Computed values

When delta′-dititanium nitride (under biaxial strain of +1.5% in the (001) plane, other dimensions fixed) is calculated with PET-OMat-S (machine-learned potential), the energy relative to the unstrained cell is 8.555 meV/atom and the mean in-plane stress, positive in tension is 6.725 GPa. We ran DFT-PBE on Hg2 Se1 Te4 Zn3 (space group Imm2, orthorhombic) ((001)-plane biaxial strain: +3%) (remark: doubtful) and found that its energy relative to the unstrained cell is 8.589 meV/atom. We ran GFN1-xTB (tight binding) on wurtzite indium(III) nitride (+3% uniaxial deformation along [0001], cell otherwise fixed) and found that its energy relative to the unstrained cell is 6.209 meV/atom and its uniaxial stress, positive in tension is 3.747 GPa. We ran MACE-MPA-0 (machine-learned potential) on YGaAl4N6 (yttrium gallium aluminum nitride) (space group Cm, monoclinic) ((100)-plane biaxial strain: +3%) and found that its energy relative to the unstrained cell is 18.35 meV/atom and its mean in-plane stress, positive in tension is 7.822 GPa. When WTiV2O8 (tungsten titanium vanadium oxide) (space group C2/m, monoclinic) (under uniaxial strain of +4.5% in the [100] direction) is calculated with PET-OMat-S (machine-learned potential), the energy relative to the unstrained cell is 9.410 meV/atom and the uniaxial stress, positive in tension is 6.042 GPa. We ran DFT-r2SCAN on CaZn2 (space group P6/mmm) (-1% biaxial strain in the (0001) plane) (remark: doubtful) and found that its energy relative to the unstrained cell is 1.068 meV/atom. We ran MACE-MPA-0 (machine-learned potential) on FeB-type titanium monosilicide (+2.4% uniaxial deformation along [001], cell otherwise fixed) and found that its energy relative to the unstrained cell is 6.940 meV/atom and its uniaxial stress, positive in tension is 6.154 GPa. We ran DFT (LDA) on MgZn2O3 (magnesium zinc oxide) (space group Cm, monoclinic) ((001)-plane biaxial strain: -0.8%) and found that its energy relative to the unstrained cell is 1.115 meV/atom and its mean in-plane stress, positive in tension is -1.795 GPa. We ran GFN1-xTB (tight binding) on SnSi3 (space group Pmn21) (+1.8% shear strain between [010] and [100]) and found that its energy relative to the unstrained cell is 0.531 meV/atom and its shear stress is 0.392 GPa. When Cl1 P1 Zr1 (space group P3m1, trigonal) ((0001)-plane biaxial strain: -2.4%) is calculated with PBE+D3(BJ), the energy relative to the unstrained cell is 11.78 meV/atom and the mean in-plane stress, positive in tension is -3.295 GPa. We ran DFT (LDA) on Mg2ZnO3 (magnesium zinc oxide) (space group P-3m1, trigonal) ((0001)-plane biaxial strain: +3%) and found that its energy relative to the unstrained cell is 19.04 meV/atom and its mean in-plane stress, positive in tension is 10.70 GPa. When tin(II) fluoride (space group P41212, tetragonal) (under uniaxial strain of +0.8% in the [100] direction) is calculated with DFT (LDA) (remark: doubtful: it includes the strain energy of another functional's geometry), the energy relative to the unstrained cell is 0.865 meV/atom. We ran TPSS on Pb2SSe (space group R-3m) (+1.5% biaxial strain in the (0001) plane) and found that its energy relative to the unstrained cell is 2.779 meV/atom and its mean in-plane stress, positive in tension is 1.053 GPa. We ran PBE+D3(BJ) on Hf1 S1 Se1 (space group P3m1, trigonal) (under uniaxial strain of -3% in the [0001] direction) and found that its energy relative to the unstrained cell is 3.476 meV/atom and its uniaxial stress, positive in tension is -1.640 GPa. We ran DFT-PBEsol on α-quartz GeO2 (space group P3221) (-1.5% uniaxial strain along [1-100]) and found that its energy relative to the unstrained cell is 0.626 meV/atom and its uniaxial stress, positive in tension is -0.699 GPa. When wurtzite cuprous chloride (under uniaxial strain of -2% in the [1-100] direction) is calculated with DFT-PBE, the energy relative to the unstrained cell is 0.842 meV/atom and the uniaxial stress, positive in tension is -0.576 GPa. We ran DFT-PBE on β-silicon nitride (space group P63/m, hexagonal) (under uniaxial strain of +3% in the [11-20] direction) (remark: doubtful) and found that its energy relative to the unstrained cell is 9.281 meV/atom. When cubic BTO (under biaxial strain of +3% in the (001) plane, other dimensions fixed) is calculated with PET-OMAD-S (machine-learned potential), the energy relative to the unstrained cell is 25.81 meV/atom and the mean in-plane stress, positive in tension is 10.20 GPa. When delta2-molybdenum mononitride ((10-10)-plane biaxial strain: +1.5%) is calculated with SevenNet-l3i5 (machine-learned potential), the energy relative to the unstrained cell is 8.389 meV/atom and the mean in-plane stress, positive in tension is 8.748 GPa. When MgCoO2 (magnesium cobalt oxide) (space group Pmn21, orthorhombic) (under biaxial strain of +2% in the (010) plane, other dimensions fixed) is calculated with PET-OMat-S (machine-learned potential), the energy relative to the unstrained cell is 7.524 meV/atom and the mean in-plane stress, positive in tension is 4.636 GPa. We ran DFT (LDA) on SnGe (tin germanide) (space group R-3m, rhombohedral) ((0001)-plane biaxial strain: +1.5%) and found that its energy relative to the unstrained cell is 4.422 meV/atom and its mean in-plane stress, positive in tension is 1.656 GPa. We ran CHGNet 0.3.0+D3(BJ) (machine-learned potential) on protactinium oxytribromide (space group C2/m, monoclinic) (sheared by +1.2% between the [100] and [010] axes) and found that its energy relative to the unstrained cell is 0.026 meV/atom and its shear stress is 0.017 GPa. When rock-salt sodium bromide (under biaxial strain of +1.5% in the (111) plane, other dimensions fixed) is calculated with r2SCAN+D3(BJ), the energy relative to the unstrained cell is 1.929 meV/atom and the mean in-plane stress, positive in tension is 0.790 GPa. We ran PET-MAD-S 1.6 (machine-learned potential) on Mg5Cd2O7 (magnesium cadmium oxide) (space group I4/mmm, tetragonal) ((001)-plane biaxial strain: +1.5%) and found that its energy relative to the unstrained cell is 4.166 meV/atom and its mean in-plane stress, positive in tension is 3.961 GPa.